Computed values

compound & case & method & remark & log10 of the net rate per site in s⁻¹, ignoring competing reactions (150 °C) \\
\hline
a-HfO$_2$ (6.7 OH/nm²) & reaction [C6H5N]H* + Hf(NEtMe)4 → [C6H5N]Hf(NEtMe)3* + HNEtMe (Hf(NEtMe)4 = tetrakis(ethylmethylamido)hafnium) at a full inhibitor layer of aniline (bound by aniline + OH* → C6H6N* + H2O; 4.2 per nm²), less one molecule per cell,, cell footprint 1.19 nm², gas pressure set to 10 Pa & transition-state theory on r²SCAN+rVV10 & not checked against measurements; crowded by its periodic images; one patch of a glass that a learned potential made; with estimated vibrations & -5.6 \\